Computed values

We ran r2SCAN+D3(BJ)-ATM on a substitutional Bi impurity at the Se site (next to 3 Hf) in Hf2ZrSe6 (C2/m, no. 12) (1 out of 36) (remark: doubtful: the moment doesn't fit the electron count, so bands are partly filled on this k-mesh) and found that its net spin magnetization integrated over the cell is 0.556 μB and its highest spin moment of any atom is 0.154 μB.

We ran r²SCAN on the (10-11) surface of hexagonal-diamond Ge (P63/mmc) (10.7 Å film, hydrogen-capped) (remark: doubtful: it includes the strain energy of another functional's geometry) and found that its surface energy referenced to the bulk and molecular H2 is 0.384 J/m^2.

When a two-dimensional structure of HfSSe (P21/m, no. 11) (1 monolayer) is calculated with HSEsol, the calculated bandgap is 1.41 eV.

When the (0001) surface of ScInO3 (R-3, no. 148) (14.2 Å thick) is calculated with LDA, the electron affinity is 3.51 eV.

When the (0 1 0) surface of In2GaSb2As (Cm, no. 8) (9.0 Å thick) is calculated with GGA-PBE, the ionisation energy is 4.70 eV.

We ran MACE-MPA-0 (machine-learned potential) on HfTiSe4 (Pc) and found that its bulk elastic modulus is 45 GPa.

When the (100) surface of Ti2SeS (Imm2) (8.4 Å film) is calculated with GGA-PBE, the E_surf is 1.34 J/m^2.

We ran revPBE on the (0 1 0) surface of Si4C3Ge (Cm, no. 8) (6.4 Å thick) (remark: doubtful: it includes the strain energy of another functional's geometry) and found that its E_surf is 0.89 J/m^2.

We ran GGA-PBEsol on cinnabar-type HgSe (P3121) and found that its calculated widest DOS gap near the Fermi level E_F is 0.565 eV and its calculated occupied-unoccupied gap is 0.565 eV. Measurements on HgSe (F-43m) find a band gap of 0.0 eV (zero-gap material).

We ran PBE+D3(BJ) on a two-dimensional structure of ZrTi2SnTe8 (P2/m, no. 10) (1 monolayer) and found that its work function Φ is 4.94 eV.

We ran PET-MAD-S 1.6 (machine-learned potential) on the (11-20) surface of InBNAs (R3m, no. 160) (3.5 Å thick) and found that its E_surf is 0.64 J/m^2.

We ran r²SCAN on TiMo3N4 (P-6m2, no. 187) and found that its D(E) averaged from about 0.4 eV below to about 0.4 eV above E_F is 0.419 states/eV per atom.